DFT-PBE gives Fe5Ni2 (space group C2/m) a density of states within about 0.2 eV of the Fermi level of 1.013 states/eV per atom, a spin polarisation near the Fermi level of -48.56 % and a largest spin moment on one atom of 2.663 μB.

DFT-PBE gives HfNb4N5 (space group I4/mmm) (at 6 gigapascals) a density of states within about 0.2 eV of the Fermi level of 0.370 states/eV per atom.

PBE+D3(BJ) predicts that CdI2-type PtSe2 (under biaxial strain of +3% in the (0001) plane, other dimensions fixed) has a density of states within about 0.2 eV of the Fermi level of 0.255 states/eV per atom, an energy relative to the unstrained cell of 26.22 meV/atom and a mean in-plane stress, positive in tension of 6.636 GPa.

DFT-PBE predicts that VWO5 (space group I4mm) has a density of states within about 0.2 eV of the Fermi level of 0.308 states/eV per atom.

DFT (r2SCAN) gives a sheet of Ta3Se4S2 a density of states within about 0.2 eV of the Fermi level of 0.472 states/eV per atom.

DFT-PBE predicts that MnZn (space group Pm-3m) (ε_biax = -1% in the (110) plane) has a density of states within about 0.2 eV of the Fermi level of 0.494 states/eV per atom, a mean Fermi velocity of 2.894 10⁵ m/s, a spin polarisation near the Fermi level of -56.95 % and a largest spin moment on one atom of 2.705 μB. Measurements on unstrained Mn0.50Zn0.50 (alloy, β1, CsCl type, Pm-3m) find an ordered moment of 3.4 μB (for Mn, canted, total Mn moment, neutron diffraction).

DFT-PBEsol gives ZrNbH4 (space group R-3m) a density of states within about 0.2 eV of the Fermi level of 0.344 states/eV per atom.

DFT-PBEsol predicts that MgIn2O4 (space group I4/mmm) has a density of states within about 0.2 eV of the Fermi level of 0.138 states/eV per atom.

MS2 gives TiW4 (space group C2/m) a density of states within about 0.2 eV of the Fermi level of 0.628 states/eV per atom.

DFT-PBE gives TaGe2Sb (space group R3m) (under biaxial strain of +3% in the (0001) plane, other dimensions fixed) a density of states within about 0.2 eV of the Fermi level of 0.607 states/eV per atom, a mean Fermi velocity of 3.272 10⁵ m/s, an energy relative to the unstrained cell of 14.47 meV/atom and a mean in-plane stress, positive in tension of 3.297 GPa.

r2SCAN+rVV10 predicts that LaPt3B (space group P6/mmm) (ε_biax = +1.6% in the (0001) plane) has a density of states within about 0.2 eV of the Fermi level of 0.413 states/eV per atom.

optB88-vdW predicts that Zr2TaNbN4 (space group Pmm2) has a density of states within about 0.2 eV of the Fermi level of 0.335 states/eV per atom.